DFT results

InGaZnO4 in a low-density amorphous state at 4.75 g/cm³, O atom (bonded to 2 In and 1 Ga; 3.01 Å from the defect) at an O vacancy (charge 0; the missing O was bonded to 2 In and 1 Ga; nearest metals Ga at 1.6 Å, In at 1.8 Å, In at 2.4 Å, Ga at 3.4 Å and In at 3.6 Å) by HSE06 on r2SCAN geometries (remark: such values missed their lab check; a learned potential made the glass) → electric quadrupole coupling constant C_Q of the O-17 nucleus 5.05 MHz